tetragonal ScNaFr<sub>2</sub>Br<sub>2</sub>Cl<sub>4</sub> in I4/mmm by r²SCAN => V/N 31.6 Å³ per atom
monoclinic Cd<sub>4</sub>Se<sub>2</sub>STe in Pm by HSE => average nearest-neighbor distance around Se (CN = 4) 2.669 Å, average nearest-neighbor distance around S (CN = 4) 2.593 Å
tetragonal ordered Ga<sub>0.8</sub>Al<sub>0.2</sub>As in I-4m2 by r²SCAN => electron band mass 0.07 m_0
orthorhombic AuKNaAs in Ama2 by HSEsol+SOC (remark: without LO-TO splitting) => top zone-centre optical mode 232 cm^-1
delafossite CuAlO2 in R-3m by GGA-PBEsol => lowest ω<sub>opt</sub>(Γ) (< 0 if imaginary) 152.2 cm^-1, orientation-averaged phonon thermal conductivity at 300 K 61.15 W m⁻¹ K⁻¹, in-plane (⊥ c) lattice thermal conductivity at 300 K 55.36 W m⁻¹ K⁻¹, c-axis component of the lattice thermal conductivity tensor at 300 K 72.74 W m⁻¹ K⁻¹, average κ<sub>L</sub> at 300 K (isotopically pure) 62.02 W m⁻¹ K⁻¹; vs experiment: thermal conductivity = 3.5 W/(m K) (delafossite, 298 K, bulk material)
orthorhombic RbCs<sub>3</sub>Br<sub>3</sub>I in Amm2 by WC => electron band mass 0.37 m_0
rhombohedral Zr<sub>5</sub>Si in R32 by DFT-LDA => DOS within ~0.2 eV of E<sub>F</sub> 1.010 states/eV per atom
monoclinic La<sub>4</sub>S<sub>2</sub>TeSeH<sub>4</sub> in C2/m, +2.4% biaxial strain in the (001) plane by r²SCAN+D3(BJ)-ATM (remark: without LO-TO splitting) => top zone-centre optical mode 1074 cm^-1
rhombohedral Al<sub>2</sub>In<sub>2</sub>P<sub>3</sub>Sb in R3m by GGA-PBEsol => hole effective mass m<sub>h</sub>* harmonically averaged over directions 0.217 m_0, G<sub>H</sub> 33.30 GPa, VRH-averaged elastic modulus E 85.59 GPa, elastic tensor component C<sub>11</sub> 117.1 GPa, elastic tensor component C<sub>12</sub> 43.61 GPa
LaZn4In in Cmmm by HSE03 => V/N 20.0 Å³ per atom
triclinic Ba<sub>2</sub>B<sub>2</sub>S<sub>5</sub> in P1 by r²SCAN => calculated density 2.946 g/cc, average nearest-neighbor distance 2.105 Å, lattice parameter along the a axis 5.926 Å, lattice constant b 6.464 Å, c 8.012 Å
rhombohedral In<sub>2</sub>BiRbCl<sub>6</sub> in R3 by SevenNet-l3i5 (machine-learned potential) => G<sub>H</sub> 3.39 GPa, VRH-averaged elastic modulus E 9.39 GPa, elastic tensor component C<sub>11</sub> 19.98 GPa, elastic tensor component C<sub>12</sub> 15.03 GPa, elastic tensor component C<sub>13</sub> 10.81 GPa, elastic tensor component C<sub>33</sub> 14.75 GPa
Zn8SeTe7 in P3m1 by HSE (remark: without LO-TO splitting) => top zone-centre optical mode 223 cm^-1
monoclinic RhV in P2/m, +2% biaxial strain in the (001) plane by WC => DOS within ~0.2 eV of E<sub>F</sub> 0.792 states/eV per atom
tetragonal ZnO in I4cm, -4.5% biaxial strain in the (110) plane, other dimensions held by HSE => theoretical E<sub>gap</sub> 2.84 eV; vs experiment: unstrained ZnO (phase not stated): band gap = 3.2 eV (probably optical gap)
NaLi3Te2 in P-4m2 by WC => electron band mass 0.28 m_0
hexagonal Hf<sub>2</sub>SiO in P6<sub>3</sub>/mmc, +1.5% biaxial strain in the (0001) plane, other dimensions held by r²SCAN => lowest ω<sub>opt</sub>(Γ) (< 0 if imaginary) 57.43 cm^-1
orthorhombic Cd<sub>2</sub>Mg<sub>2</sub>Se<sub>3</sub>S in Pmm2 by GGA-PBEsol => V/N 20.7 Å³ per atom
orthorhombic Ni<sub>2</sub>ZrLa in Amm2 by GAM => DOS within ~0.2 eV of E<sub>F</sub> 1.029 states/eV per atom, mean Fermi speed 2.377 10⁵ m/s
tetragonal ordered Mg<sub>0.6</sub>Cd<sub>0.4</sub>O in I4/mmm by GGA-PBEsol (remark: without LO-TO splitting) => top zone-centre optical mode 604 cm^-1
tetragonal Ni<sub>2</sub>VHfGe<sub>4</sub> in P4mm by r²SCAN+rVV10 => near-E<sub>F</sub> spin polarization -33.23 %, maximum site-projected spin moment 0.945 μ_B
tetragonal TaSrNO<sub>2</sub> in P4mm by SevenNet-0 (machine-learned potential) => V/N 13.6 Å³ per atom
Si-III, +1.5% biaxial strain in the (110) plane, other dimensions held by spline MEAM (force field) => energy relative to the unstrained structure 8.996 meV per atom, average in-plane normal stress (+ tensile, − compressive) 4.324 GPa
monoclinic SnAg<sub>4</sub>Cu in C2/m by BEEF-vdW => V/N 18.6 Å³ per atom
tetragonal AlCa<sub>2</sub>Sr in P4mm by r²SCAN => theoretical E<sub>gap</sub> 0.00 eV
tetragonal CaCdTe<sub>2</sub> in P4/mmm by GGA-PBEsol => DOS within ~0.2 eV of E<sub>F</sub> 0.304 states/eV per atom, mean Fermi speed 3.734 10⁵ m/s, G<sub>H</sub> 20.69 GPa, VRH-averaged elastic modulus E 54.00 GPa, elastic tensor component C<sub>11</sub> 73.99 GPa, elastic tensor component C<sub>12</sub> 40.36 GPa
tetragonal Rb<sub>2</sub>SeF<sub>4</sub>Br<sub>2</sub> in I4/mmm by vdW-DF3-opt2 => G<sub>H</sub> 3.68 GPa, VRH-averaged elastic modulus E 10.32 GPa, elastic tensor component C<sub>11</sub> 30.60 GPa, elastic tensor component C<sub>12</sub> 8.37 GPa, elastic tensor component C<sub>13</sub> 12.79 GPa
Y3Fe2Cd in P4/mmm, on the lattice of Y3Fe2Zn by GGA-PBEsol => lowest ω<sub>opt</sub>(Γ) (< 0 if imaginary) 53.11 cm^-1
HfCoNiSi2 in I-4m2 by GAM => DOS within ~0.2 eV of E<sub>F</sub> 0.598 states/eV per atom, near-E<sub>F</sub> spin polarization 5.81 %, G<sub>H</sub> 116.4 GPa, VRH-averaged elastic modulus E 295.3 GPa, elastic tensor component C<sub>11</sub> 281.0 GPa, elastic tensor component C<sub>12</sub> 159.8 GPa
trigonal ordered Ge<sub>0.25</sub>Si<sub>0.75</sub> in P3m1, +2.4% biaxial strain in the (0001) plane by Tersoff (force field) => energy relative to the unstrained structure 14.83 meV per atom, average in-plane normal stress (+ tensile, − compressive) 4.638 GPa
rhombohedral Al<sub>3</sub>ScMg<sub>2</sub>O<sub>8</sub> in R-3m by r²SCAN (remark: doubtful) => hole effective mass m<sub>h</sub>* harmonically averaged over directions 1.848 m_0
triclinic Ga<sub>2</sub>IClBr<sub>4</sub> in P1 by HSE06+D3(BJ) => bulk modulus B<sub>0</sub> 20 GPa